Calculated properties

K2Pd3Ga in P6_3/mmc was studied in r²SCAN, where its net magnetization equals 0.00 μB per atom. Within GGA-PBE, CsPtSb in P6_3/mmc is found to have a net magnetization of 0.00 μB per atom. Th3N3Te2 in I4/mmm was studied in r²SCAN+rVV10, where its net magnetization equals 0.00 μB per atom. Within r²SCAN, ZnBeF4 in Cmcm is found to have a net magnetization of 0.00 μB per atom.